Simulation summary

Formula; Symmetry; System; measured; Functional; Remark; Electron band mass [m₀]
monoclinic CaNiSi₂O₆; C2/c, #15; -; -; r²SCAN; doubtful; 3.89
cubic CdSc₂O₄; Fd-3m, #227; -; -; GGA-PBEsol; -; 0.35
monoclinic Al₂B₃N₃P₂; Cm, #8; at 15 GPa; -; LAK; doubtful; 0.61
monoclinic In₂SiGeO₇; Cm, #8; -1.6% uniaxial strain along [001]; -; GGA-PBE; -; 0.30
Cs2NaBiI6; Fm-3m; +0.75% biaxial strain in the (111) plane; -; GGA-PBE; doubtful; 0.33
rhombohedral YbZnS₂; R-3m, #166; -; -; GGA-PBE; -; 0.32
tetragonal Ba₂ZrTiO₆; P4/mmm, #123; +1.5% uniaxial strain along [110]; -; optB88-vdW; doubtful; 0.70
w-AlN; -; +1% uniaxial strain along [0001]; -; PBE+D2; -; 0.29
CsCl-type KI; -; -; KI (rock salt, Fm-3m): electron mass = 0.54 m_e (polaron mass); GGA-PBEsol; -; 0.28
rhombohedral SnSi₆C₇; R3m, #160; -; -; r²SCAN; -; 0.39
orthorhombic SrCaZr₂O₆; Pmm2, #25; -; -; PW91; -; 0.64
GaTe; -; two-dimensional crystal, +0.5% biaxial strain in its plane; -; GGA-PBEsol; -; 0.28
cubic SnSiO₄; F-43m, #216; -; -; GGA-PBE; -; 0.47
monoclinic BaTiO₂S; Pm, #6; -; -; r²SCAN; doubtful; 1.10
cubic CsTlCl₃; Fm-3m, #225; -; -; GGA-PBE; -; 0.30
SrAl2HfO6; R32; -; -; GGA-PBE; -; 0.78
ZnSiCl₆; -; two-dimensional crystal; -; GGA-PBEsol; -; 2.47
monoclinic ScInSi₂O₇; C2, #5; -; -; GGA-PBEsol; -; 0.52
rhombohedral B₆N₅P; R32, #155; -; -; LDA; -; 0.68
monoclinic ZrO₂; -; +1.2% shear strain between [010] and [001]; -; GGA-PBE; doubtful: the differences between the cells may be largely numerical noise or rounding; 1.65
tetragonal CaSnCl₄; P4/nmm, #129; at 1 GPa; -; LDA; -; 0.56
cubic LaGaO₃; Pm-3m, #221; -; -; optB88-vdW; -; 0.30
monoclinic GeSiO₄; P2₁/c, #14; -; -; PBE+D3; -; 0.36
tetragonal CsRbFCl; P4mm, #99; -; -; PBE+D3(BJ); -; 0.47